First-principles data

an O vacancy with added NH near the interface of SiO2 on the polar faces of 4H-SiC (0.7 Å inside the amorphous SiO2 layer from interface 2, which it forms with the C face ((000-1)) of 4H-SiC) was studied in DFT-r2SCAN (remark: one site in one model; one charge is only metastable; the passivant doesn't stay bonded at the defect; the same calculation in HSE06 missed its lab check), where its transition level above valence band of 4H-SiC (+2/+1) equals -1.85 eV.